a polar o-phase (Pca21) HfO2 (011) film with 8 layers of metal ions and vacuum on both sides (polar axis: c, cell area: 37 Å², positive face: N replaces O, negative face: H⁺ added, 1 of each per cell) was studied in r²SCAN+rVV10 (remark: not checked against measurements), where its layer-averaged bond length for cation layer 7 (layer 1 at the positive polar face) equals 2.137 Å and its layer-averaged bond length for cation layer 8 (layer 1 at the positive polar face) equals 2.080 Å. a polar o-phase (Pca21) ZrO2 (111) film with 10 layers of metal ions and vacuum on both sides (polar axis ∥ c, adsorbate-free) was studied in r²SCAN+rVV10 (remark: not checked against measurements), where its layer-averaged bond length for cation layer 7 (layer 1 at the positive polar face) equals 2.138 Å, its layer-averaged bond length for cation layer 8 (layer 1 at the positive polar face) equals 2.137 Å, its layer-averaged bond length for cation layer 9 (layer 1 at the positive polar face) equals 2.140 Å and its layer-averaged bond length for cation layer 10 (layer 1 at the positive polar face) equals 2.123 Å. Within r²SCAN+rVV10, a free-standing (110) slab of monoclinic (P21/c) Hf0.5Zr0.5O2 with 8 cation layers (4 H2O adsorbed on each side of the slab per 38 Å² cell, alternating Hf and Zr cation planes) (remark: not checked against measurements; some molecules are loosely bound and turn easily; sensitive to the arrangement of H) is found to have an average bond length in cation layer 7 from the surface with the higher vacuum level of 2.134 Å and an average bond length in cation layer 8 from the surface with the higher vacuum level of 2.130 Å.